Simulation summary

r2SCAN meta-GGA gives Ga4ZnCu (space group Pmma) a net spin moment of 0.0 μB/atom. r2SCAN+rVV10 gives GaSc3C (space group Pm-3m) a net spin moment of 0.0 μB/atom. r2SCAN meta-GGA predicts that In4PdMg (space group I4/mcm) has a net spin moment of 0.0 μB/atom. HSE06 hybrid DFT predicts that BaSb2O6 (space group P-31m) has a net spin moment of 0.0 μB/atom. r2SCAN+rVV10 gives TlMgAsO4·6H2O (space group Pmn2_1) a net spin moment of 0.0 μB/atom. r2SCAN+rVV10 predicts that MgCd3Te4 (space group P-43m) has a net spin moment of 0.0 μB/atom. r2SCAN meta-GGA predicts that ordered FeGa0.2Al0.8 (space group P4/mmm) has a net spin moment of 0.0 μB/atom. r2SCAN meta-GGA predicts that AlIrTiLi (space group F-43m) has a net spin moment of 0.2 μB/atom. r2SCAN meta-GGA predicts that RhMg2Pr (space group Cmcm) (remark: 4f moments left out) has a net spin moment of 0.0 μB/atom. DFT (PBEsol) gives GaTi3C4 (space group Pm-3m) a net spin moment of 0.0 μB/atom. r2SCAN+rVV10 predicts that Ta8Tc (space group I4/mmm) has a net spin moment of 0.0 μB/atom. r2SCAN meta-GGA gives stannite-type CFTSe a net spin moment of 0.0 μB/atom. r2SCAN meta-GGA predicts that Fe3B (space group Cmcm) has a net spin moment of 1.8 μB/atom. r2SCAN+rVV10 gives Pb4As3 (space group R-3m) a net spin moment of 0.0 μB/atom. r2SCAN+rVV10 predicts that Sr4Se3 (space group R-3m) has a net spin moment of 0.0 μB/atom. revTPSS gives L11 CuNi (space group R-3m) (remark: the magnetic order is undecided) a net spin moment of 0.0 μB/atom.